ScMg2Al [#123] was studied in r²SCAN, where its formation energy equals -0.2 eV per atom.

Ca2Co3NiB4 [C222] was studied in r²SCAN, where its formation energy equals -0.3 eV per atom.